Computed values

compound & case & method & remark & activation energy Q for [$\bar{1}$10] diffusion, formation plus migration, at exact stoichiometry and 300 °C [eV] & effective diffusion barrier across [$\bar{1}$10], formation energy plus migration barrier, stoichiometric crystal at 300 °C [eV] \\
\hline
Mo adatom on the Mo/Si-terminated (110) surface of C11b MoSi$_{2}$ & surface reconstruction not considered & r²SCAN & this method missed its lab check on pure metals' adatoms; its lowest form is Mo on Si's site plus Si adatom; uses lower magnetic states in which it wasn't relaxed; this ideal face wouldn't be stable in equilibrium; may not be converged with the cell's size & 3.83 & 3.70 \\